DFT results

Compound, Symmetry, Theory, Remark, Result
Gd5Mo2O12, No. 1, r2SCAN+U and HSE06, signs depend on the cell's orientation, piezoelectric strain coefficient (d11) -2.0 pC/N; piezoelectric strain coefficient (d12) -1.1 pC/N; piezoelectric strain coefficient (d13) 1.9 pC/N; piezoelectric strain coefficient (d14) -2.6 pC/N; piezoelectric strain coefficient (d15) 0.9 pC/N; piezoelectric strain coefficient (d16) -0.9 pC/N
half-Heusler ZrNiGe, -, r2SCAN, signs depend on the cell's orientation, piezoelectric strain coefficient (d14) 5.6 pC/N
melilite-type Ba2ZnGe2O7, -, r2SCAN, signs depend on the cell's orientation, piezoelectric strain coefficient (d14) 4.0 pC/N; piezoelectric strain coefficient (d36) -0.9 pC/N
SmCrO4, No. 98, r2SCAN+U and HSE06, signs depend on the cell's orientation, piezoelectric strain coefficient (d14) 3.1 pC/N
CuGaSiSe4, I-4, r2SCAN, signs depend on the cell's orientation, piezoelectric strain coefficient (d14) 0.5 pC/N; piezoelectric strain coefficient (d15) 0.5 pC/N; piezoelectric strain coefficient (d31) 1.4 pC/N; piezoelectric strain coefficient (d36) 3.4 pC/N
Ag2CdSnSeS3, No. 8, r2SCAN+rVV10 and r2SCAN, signs depend on the cell's orientation, piezoelectric strain coefficient (d31) 6.6 pC/N; piezoelectric strain coefficient (d32) -7.1 pC/N; piezoelectric strain coefficient (d33) -0.3 pC/N; piezoelectric strain coefficient (d35) 1.5 pC/N
TiFeRuSi, No. 216, r2SCAN, signs depend on the cell's orientation, piezoelectric strain coefficient (d14) 0.2 pC/N
Sc(H2PO4)3, No. 161, r2SCAN, signs depend on the cell's orientation, piezoelectric strain coefficient (d15) 4.0 pC/N; piezoelectric strain coefficient (d22) -1.8 pC/N; piezoelectric strain coefficient (d31) -3.0 pC/N; piezoelectric strain coefficient (d33) 7.7 pC/N